DFT results

Zn2EuP2 (space group P-3m1)
functional: DFT (r2SCAN)
cell volume per atom: 19.7 Å³ per atom

Ba2PtO2 (space group I4/m)
functional: hybrid DFT (HSE06)
computed energy band gap: 0.59 eV